Calculated properties

[PBEsol] Ta2Cr3NbC6 (Pmmm), +0.75% uniaxial strain along [010] (remark: doubtful): N(E) within ~0.4 eV of EF = 0.532 states/eV per atom
[PBE+D3(BJ)] ordered W0.25Mo0.75Te2 (Pm, no. 6): cell parameter a = 6.312 Å, b = 3.465 Å, cell length c = 13.29 Å, volumetric mass density = 8.549 g/cm3, average nearest-neighbor distance = 2.727 Å, lattice angle β of the conventional cell = 94.36 degrees
[HSE06] matlockite-type samarium oxychloride, under biaxial strain of +1.6% in the (110) plane, other dimensions fixed: maximum spin magnetic moment on a single atom = 4.892 Bohr magnetons
[PBEsol] anatase hafnium oxide, biaxially strained by +1% in the (001) plane: cell parameter a = 4.012 Å, cell length c = 10.33 Å, volumetric mass density = 8.403 g/cm3, average nearest-neighbor distance = 2.062 Å, shortest Hf nearest-neighbour distance = 2.062 Å, maximum distance from Hf to its first-shell neighbors = 2.108 Å [measured: unstrained HfO2 (phase not stated): density 10.1 g/cm³]